First-principles data

PBEsol on HSE06 geometries predicts that La on Hf's site next to interstitial H in HfO2 (space group Pca21) (charge +1, spin 1/2, about C1 symmetry) (remark: a lower, rearranged state exists; the electron may be partly the host's own) has a net spin on all the H atoms of 0.00 electrons, a net spin on all the Hf atoms of -0.01 electrons, a net spin on all the La atoms of 0.04 electrons and a net spin on all the O atoms of 0.98 electrons.
HSE06 predicts that a nearest-neighbor H_i–Li_Mg pair in rock salt MgO (S = 1/2 center, net charge -1, symmetry ~C3v) (remark: this charge is never the stable one) has a net spin on all the H atoms of 0.53 electrons, a net spin on all the Li atoms of 0.01 electrons, a net spin on all the Mg atoms of 0.02 electrons and a net spin on all the O atoms of 0.43 electrons.
HSE06 predicts that a nearest-neighbor H_i–La_Zr pair in ZrHfO4 (space group Pc, #7) (spin-1/2 center of approximate C1 symmetry in the +1 charge state, polar o-phase, Hf and Zr ordered on alternate (001) planes) (remark: a lower, rearranged state exists) has a net spin on all the H atoms of 0.00 electrons, a net spin on all the Hf atoms of -0.01 electrons, a net spin on all the La atoms of 0.03 electrons, a net spin on all the O atoms of 0.99 electrons and a net spin on all the Zr atoms of -0.02 electrons.